Simulation summary

DFT-PBEsol gives the (1 0 0) surface plane of PdAg2 (C2/m, No. 12) (9.2 Å thick) a surface energy of 1.21 J/m2. WC predicts that the (0 1 0) surface plane of tantalum pentoxide (Cmmm, No. 65) (6.5 Å thick) (remark: doubtful: it includes the strain energy of another functional's geometry) has a surface energy of 0.82 J/m2. DFT-PBEsol gives the (0 0 1) surface plane of copper (10.9 Å thick) (remark: doubtful: it includes the strain energy of another functional's geometry) a surface energy of 1.83 J/m2. When Cu (fcc, Fm-3m) is measured, the mean surface energy is 1.75 J/m². DFT (LDA) gives the (0 1 0) surface plane of HfNb2TiC4 (C2/m, No. 12) (7.9 Å thick) (remark: doubtful: it includes the strain energy of another functional's geometry) a surface energy of 3.73 J/m2. SevenNet-0 (machine-learned potential) gives the (1 0 0) surface plane of Zr4AgCu (C2/m, No. 12) (22.7 Å thick) a surface energy of 1.78 J/m2. DFT-PBEsol gives the (001) surface of InCl (Cmcm) (13.4 Å film) a surface energy of 0.17 J/m2. MS2 predicts that the (0 1 0) surface plane of orthorhombic zinc germanium nitride (Pna21, No. 33) (9.6 Å thick) (remark: doubtful: it includes the strain energy of another functional's geometry) has a surface energy of 1.82 J/m2. DFT-r2SCAN gives the (11-20) surface plane of ThAg2 (P6/mmm, No. 191) (12.0 Å thick) a surface energy of 1.38 J/m2. EAM (force field) predicts that the (1 1 0) surface plane of WCu (Cmme, No. 67) (10.2 Å thick) has a surface energy of 2.24 J/m2. DFT (LDA) gives the (11-20) surface plane of hexagonal titanium diboride (6.0 Å thick) (remark: doubtful: it includes the strain energy of another functional's geometry) a surface energy of 4.73 J/m2. DFT-PBE gives the (110) surface of SrCu2N2 (P2/m) (5.0 Å film) a surface energy of 0.15 J/m2. MACE-MPA-0 (machine-learned potential) predicts that the (11-20) surface plane of IrCu (P-6m2, No. 187) (5.3 Å thick) has a surface energy of 2.12 J/m2. DFT-PBEsol gives the (1 1 0) surface plane of CaAl2C2 (P2/m, No. 10) (10.0 Å thick) (remark: doubtful: it includes the strain energy of another functional's geometry) a surface energy of 0.57 J/m2. DFT-PBE gives the (1 1 0) surface plane of SnSeS (Imma, No. 74) (8.1 Å thick) a surface energy of 0.24 J/m2. DFT-PBEsol predicts that the (11-20) surface of ZnSnN2 (P3m1) (6.8 Å film) has a surface energy of 1.29 J/m2. MACE-MPA-0 (machine-learned potential) predicts that the (0001) surface of A-type Y2O3 (P-3m1) (17.7 Å film) has a surface energy of 0.76 J/m2. Experimentally, Y2O3 (cubic, Ia-3) has a mean surface energy of 1.66 J/m² (surface enthalpy).